Computed values

According to HSE06 on r2SCAN geometries, a Zn atom (bonded to 5 O; to 4 O without the defect; 3.97 Å from the defect) at an O vacancy (charge +2; the missing O was bonded to 2 In and 1 Ga; nearest metals In at 2.1 Å, In at 2.5 Å, Ga at 2.6 Å, Ga at 3.2 Å and Zn at 3.6 Å) in InGaZnO₄ in a low-density amorphous state at 5.53 g/cm³ (remark: such values missed their lab check; a learned potential made the glass; includes a lasting rearrangement of the glass) has a quadrupole coupling C_Q of ⁶⁷Zn of -29.8 MHz.